DFT results

r²SCAN run on rhombohedral Cu3AuS2 (space group R-3m) finished: electric field gradient (EFG) Vzz at copper nuclei = -10.8 ×10²¹ V/m², (Vxx − Vyy)/Vzz at the Cu site = 0.17, Cu quadrupolar coupling magnitude = 57.6 MHz, max. NQR freq. (Cu) = 28.9 MHz, electric field gradient (EFG) Vzz at sulfur nuclei = 4.89 ×10²¹ V/m², (Vxx − Vyy)/Vzz at the S site = 0.00
r²SCAN run on orthorhombic TiTa2P (space group Cmcm) finished: electric field gradient (EFG) Vzz at titanium nuclei = 2.85 ×10²¹ V/m², (Vxx − Vyy)/Vzz at the Ti site = 0.44, Ti quadrupolar coupling magnitude = 17.0 MHz, max. NQR freq. (Ti) = 3.58 MHz, electric field gradient (EFG) Vzz at tantalum nuclei = -13.6 ×10²¹ V/m², (Vxx − Vyy)/Vzz at the Ta site = 0.78
r2SCAN+rVV10 run on PaHICl (space group R3m) finished: electric field gradient (EFG) Vzz at hydrogen nuclei = -0.44 ×10²¹ V/m², (Vxx − Vyy)/Vzz at the H site = 0.00, H quadrupolar coupling magnitude = 0.031 MHz, max. NQR freq. (H) = 0.023 MHz, electric field gradient (EFG) Vzz at iodine nuclei = 6.73 ×10²¹ V/m², (Vxx − Vyy)/Vzz at the I site = 0.00
r²SCAN run on orthorhombic ScZr2Cu4Si4 (space group Immm) finished: electric field gradient (EFG) Vzz at scandium nuclei = -0.50 ×10²¹ V/m², (Vxx − Vyy)/Vzz at the Sc site = 0.87, Sc quadrupolar coupling magnitude = 2.64 MHz, max. NQR freq. (Sc) = 0.520 MHz, electric field gradient (EFG) Vzz at zirconium nuclei = 3.48 ×10²¹ V/m², (Vxx − Vyy)/Vzz at the Zr site = 0.45
r²SCAN run on monoclinic EuGe2O5 (space group C2/c) finished: electric field gradient (EFG) Vzz at europium nuclei = 22.6 ×10²¹ V/m², (Vxx − Vyy)/Vzz at the Eu site = 0.17, Eu quadrupolar coupling magnitude = 493 MHz, max. NQR freq. (Eu) = 147 MHz
r²SCAN run on tetragonal CaTiIr2Si (space group I-4m2) finished: electric field gradient (EFG) Vzz at calcium nuclei = 3.64 ×10²¹ V/m², (Vxx − Vyy)/Vzz at the Ca site = 0.00, Ca quadrupolar coupling magnitude = 3.59 MHz, max. NQR freq. (Ca) = 0.769 MHz, electric field gradient (EFG) Vzz at titanium nuclei = 1.10 ×10²¹ V/m², (Vxx − Vyy)/Vzz at the Ti site = 0.00
r²SCAN run on rhombohedral ThPu2C2 (space group R-3m) finished: electric field gradient (EFG) Vzz at thorium nuclei = -29.9 ×10²¹ V/m², (Vxx − Vyy)/Vzz at the Th site = 0.00, Th quadrupolar coupling magnitude = 2247 MHz, max. NQR freq. (Th) = 674 MHz, electric field gradient (EFG) Vzz at carbon nuclei = 0.08 ×10²¹ V/m², (Vxx − Vyy)/Vzz at the C site = 0.00
r²SCAN run on PrAuSn (space group P63/mmc) finished: electric field gradient (EFG) Vzz at tin nuclei = -5.70 ×10²¹ V/m², (Vxx − Vyy)/Vzz at the Sn site = 0.00
r2SCAN+rVV10 run on monoclinic Na2Tl2P2Se6 (space group C2/m) finished: electric field gradient (EFG) Vzz at sodium nuclei = -1.24 ×10²¹ V/m², (Vxx − Vyy)/Vzz at the Na site = 0.90, Na quadrupolar coupling magnitude = 3.11 MHz, max. NQR freq. (Na) = 1.75 MHz, electric field gradient (EFG) Vzz at thallium nuclei = 3.46 ×10²¹ V/m², (Vxx − Vyy)/Vzz at the Tl site = 0.23
r²SCAN run on LaAuAl4Ge2 (space group R-3m) finished: electric field gradient (EFG) Vzz at lanthanum nuclei = 1.07 ×10²¹ V/m², (Vxx − Vyy)/Vzz at the La site = 0.00, La quadrupolar coupling magnitude = 5.35 MHz, max. NQR freq. (La) = 1.15 MHz, electric field gradient (EFG) Vzz at germanium nuclei = -3.67 ×10²¹ V/m², (Vxx − Vyy)/Vzz at the Ge site = 0.00
r²SCAN run on monoclinic La2Ru2In (space group C2/c) finished: electric field gradient (EFG) Vzz at lanthanum nuclei = 16.2 ×10²¹ V/m², (Vxx − Vyy)/Vzz at the La site = 0.67, La quadrupolar coupling magnitude = 80.8 MHz, max. NQR freq. (La) = 16.5 MHz, electric field gradient (EFG) Vzz at ruthenium nuclei = 9.16 ×10²¹ V/m², (Vxx − Vyy)/Vzz at the Ru site = 0.95
r²SCAN run on monoclinic Rb2BeO2 (space group C2/m) finished: electric field gradient (EFG) Vzz at beryllium nuclei = 1.17 ×10²¹ V/m², (Vxx − Vyy)/Vzz at the Be site = 0.51, Be quadrupolar coupling magnitude = 1.50 MHz, max. NQR freq. (Be) = 0.782 MHz